Simulation summary

KTlZnI4 (space group P21/m); r2SCAN+rVV10; formation energy relative to the convex hull 6 meV/atom; cohesive energy E<sub>c</sub> 2.52 eV per atom; density 4.95 g/cc; spin-orbit-corrected formation energy per atom -0.947 eV per atom
InBr (indium(I) bromide) (space group I4<sub>1</sub>/amd); r2SCAN+rVV10; E(VB) − E(VB−1) 0.76 eV
CeCoGe<sub>2</sub> (space group Cmcm); DFT-r2SCAN; mean atomic volume 18.5 Å3/atom
Y<sub>3</sub>Rh<sub>4</sub>Zn (space group P4/mmm); DFT-r2SCAN; imaginary part of the dielectric constant due to interband transitions at 3 eV 8.9; imaginary part of the dielectric constant due to interband transitions at 5 eV 10
Ti<sub>11</sub>Sb<sub>5</sub> (space group I422); DFT-r2SCAN; total magnetic moment per atom 0.00 μ_B/atom
inverse Heusler Fe<sub>2</sub>CoSi (space group F-43m); DFT-r2SCAN; bulk modulus 218 GPa
FrRb<sub>2</sub>Sb (space group Fm-3m); r2SCAN+rVV10; formation energy relative to the convex hull 0.0 meV/atom; density 4.89 g/cc; spin-orbit-corrected formation energy per atom -0.539 eV per atom
CsRb2UF6 (space group R3); r2SCAN+U; Cs-site V<sub>zz</sub> 4.58 ×10²¹ V/m²; EFG asymmetry parameter η at the Cs site 0.00; magnitude of C<sub>Q</sub>(Cs) 0.380 MHz; Cs NQR frequency ν<sub>NQR</sub> (highest line) 0.081 MHz
C11H19NO (space group P-1); r2SCAN+rVV10 shifted to the HSE06 gap; principal refractive index at 589 nm (axis inclined 34° to c) 1.55; 589 nm refractive index along an indicatrix axis inclined at 53° to b 1.63; principal refractive index at 589 nm (17° from a) 1.88
Na2CeCu2S4 (space group C2/m); DFT-r2SCAN; magnitude of C<sub>Q</sub>(Cu) 6.37 MHz; Cu NQR frequency ν<sub>NQR</sub> (highest line) 3.35 MHz
CsCu<sub>2</sub>Sc<sub>3</sub>Se<sub>6</sub> (space group C2/m); DFT-r2SCAN; conduction-band effective mass at 5° from the a axis 0.46 m_0; electron effective mass m<sub>e</sub>* along the b direction 0.88 m_0; effective electron mass at 5° to the ab-plane normal 3.4 m_0
HfTiMnIr (space group F-43m); DFT-r2SCAN; reflectivity (450 nm) 63 %; reflectivity (550 nm) 58 %; reflectivity (633 nm) 57 %; reflectivity (650 nm) 57 %